Simulation summary

Compound & System & Method & Remark & Q_Bader of Ru (ground state) [e] & Ru Bader charge (core-hole state, incl. hole charge) [e] \\
\hline
(0001) face of ruthenium with 25% of its hcp hollows filled by oxygen in a 2×2 superstructure & surface Ru atom (bonded to H and 9 Ru, and to N and Si of the adsorbate; 1.1 Å below the adsorbate-free surface's top heavy atom; one of 2 alike) beside reacted trisilylamine (split into H4NSi3 (on O and Ru) and 5 × H (on Ru)), adsorption density 0.99 nm⁻² & r2SCAN on r2SCAN+rVV10 geometries & other products may be lower & 0.03 & -0.26 \\